At the ωB97M-V/SMD//B3LYP-D4 with no outer waters level, aqueous [Sc(NH2O)(H2O)5]²⁺ (distorted pentagonal bipyramidal, singlet, ligand bound by 1 O on N and 1 amine N; ligand, in any protonation state: hydroxylamine) shows a partial charge on Sc from IAO population analysis of 1.41 e, an IAO charge on the NH2O ligand of -0.36 e, an average net charge per water ligand from IAO population analysis of 0.19 e and a net atomic charge of the most positive H from IAO population analysis of 0.445 e.